First-principles data

r²SCAN ΔSCF on HSE06 geometries gives an O atom (bonded to 1 Si at 1.62 Å, 1 Zn at 2.18 Å and 1 In at 2.20 Å; 0.6 Å into the amorphous InGaZnO4 from the interface) in a stack of amorphous InGaZnO<sub>4</sub> capped with amorphous SiO<sub>2</sub> (remark: atoms' shifts narrowly missed their lab check; one small model of the interface) an O 1s core-electron binding energy shift (ΔCEBE), with the a-InGaZnO<sub>4</sub> interior average set to zero of 0.31 eV.
transition-state theory on r²SCAN+rVV10 predicts that Mo(CO)6 adsorbed on a full inhibitor layer of (dimethylamino)trimethylsilane (bound by SiMe3(NMe2) + H* → SiC3H9* + C2H7N; 2.8 per nm²), less one molecule per cell, on amorphous SiO<sub>2</sub> surface with an OH density of 4.1 nm⁻² (in-plane cell area 1.45 nm², pressure of the gas 10 Pa) (remark: not checked against measurements; one patch of a glass that a learned potential made; the slab has a lower form; with estimated vibrations) has a log10 of the equilibrium fractional coverage by the intact molecule at 250 °C, ignoring reactions of -7.6.